PET-MAD-S 1.6 (machine-learned potential) run on Ga₅N₂PAs₂ [R3m] finished: min. optical phonon freq. at Γ (imag. as negative) = 50.32 cm-1
vdW-DF-cx run on Th3P4-type trihafnium tetranitride, under biaxial strain of +1.5% in the (110) plane finished: theoretical minimum vertical band gap = 0.933 eV; vs lab value: unstrained Hf3N4 (cubic (c-Hf3N4), I-43d): band gap = 1.8 eV
rev-vdW-DF2 run on LaAuIn₅ [P4/mmm] finished: D(E) averaged from about 0.2 eV below to about 0.2 eV above EF = 0.447 states/eV per atom
LDA+SOC run on BaRh₂Sn [R3̄m] finished: D(E) averaged from about 0.2 eV below to about 0.2 eV above EF = 0.694 states/eV per atom, mean magnitude of the group velocity on the Fermi surface = 4.326 10⁵ m/s
SOGGA run on La₂PdAuAg₄ [P1], P1 configuration, 67% heteroatomic pairs finished: D(E) averaged from about 0.4 eV below to about 0.4 eV above EF = 0.397 states/eV per atom
HSE run on Hf4TiN4 [I4/m] finished: theoretical energy gap = 0.0 eV
r²SCAN run on CuFeBi [P4/nmm], uniaxial [001] strain of +1.6% finished: cell volume per atom = 18 Å³/atom
B3PW91 run on Ga₄PAsSb₂ [Amm2], pressurized to 1 GPa finished: theoretical minimum vertical band gap = 1.098 eV
v2-sregTM run on PtRhNiAl₃ [P4mm], uniaxial [110] strain of +2.4% finished: D(E) averaged from about 0.2 eV below to about 0.2 eV above EF = 0.443 states/eV per atom
PBEsol+SOC run on PbRhF₆ [R3̄m] finished: D(E) averaged from about 0.2 eV below to about 0.2 eV above EF = 0.638 states/eV per atom, maximum spin magnetic moment on a single atom = 0.600 μB, max. abs. orbital moment on a single atom = 0.358 μB
B3LYP run on BePbHgSe₃ [Cm] finished: theoretical energy gap = 2.1 eV
LDA run on ScTiRu₆B [P4/nmm] finished: D(E) averaged from about 0.4 eV below to about 0.4 eV above EF = 1.200 states/eV per atom
MACE-MPA-0 (machine-learned potential) run on Mg₂Cd₃Hg₃Se₂Te₆ [P1] finished: formation enthalpy = -0.5 eV/atom
r2SCAN+D3(BJ) run on C₈H₁₂O₄ [P1̄] (remark: doubtful) finished: CBM effective mass = 4.47 m0
evGW0@PBEsol run on LaSiO [R-3m] finished: optical absorption threshold at 10 per micron = 1.936 eV, optical reflectivity at a wavelength of 589 nm = 31.87 %, refractive index n (λ = 589 nm) = 3.503, optical constant k at λ = 589 nm = 0.538, refractive index n (λ = 193 nm) = 1.870, optical constant k at λ = 193 nm = 1.579
r2SCAN+SOC run on Sr₄CaZn [P4/mmm], under biaxial strain of -2.4% in the (001) plane finished: cell volume per atom = 43 Å³/atom